Calculated properties

When an Oᵢ center in platinum dialuminide (PtAl₂) in Fm3̄m, cubic (displacing one Pt atom from its lattice site) is calculated with DFT-r2SCAN (remark: another form has nearly the same energy), the off-site displacement of O relative to the nearest Pt site of the defect-free lattice is 1.12 Å.